DFT results

Within ωB97X-D3(BJ), the first-order saddle point on the gas-phase ligand-exchange pathway from Co(CH$_2$CHCH$_2$)(CO)$_3$ + SiH$_2$I$_2$ to CoI(CO)$_3$ + SiH$_2$ICH$_2$CHCH$_2$ (triplet PES) is found to have a Si-C distance (forming bond) of 2.48 Å and a Si-C Mayer bond order (forming bond) of 0.39.
Within B3LYP-D4/C-PCM, the intermediate in the aqueous cleavage of the Si-C bond of Si(OH)2-CH2 in the ring Si(OH)2CH2(SiH2CH2) (a cluster model of SiC or SiCO) by HF2⁻ (3 further explicit waters, etchant at 1 mol/L, associative path; at this point: adduct) is found to have a Si-C distance (bond to the leaving group) of 1.901 Å, a Si-F distance (new bond) of 1.781 Å and an angle between the new bond and the bond to the leaving group of 90 degrees.
the product complex of the gas-phase reaction Mo(MeCp)(CO)2(NO) + SiH(OSiH3)3 → MoH(CO)2(NO) + Si(OSiH3)3(cyclo[C(CH3)CHCHCHCH]) (singlet; second reactant: a molecular model of a hydride; surface modeled: silica) was studied in ωB97X-D3(BJ), where its Si-C distance (bond that the reaction forms) equals 1.88 Å and its Si-C Mayer bond order (bond that the reaction forms) equals 0.96.
the transition state for the gas-phase protolysis reaction SiHI$_2$CH$_3$ + HI → SiHI$_3$ + CH$_4$ (S = 0 pathway) was studied in ωB97X-D3(BJ), where its Si-C distance (breaking bond) equals 2.13 Å, its Si-C Mayer bond order (breaking bond) equals 0.61, its H-I distance (breaking bond) equals 2.14 Å, its H-I Mayer bond order (breaking bond) equals 0.32, its Si-I distance (forming bond) equals 2.93 Å and its Si-I Mayer bond order (forming bond) equals 0.54.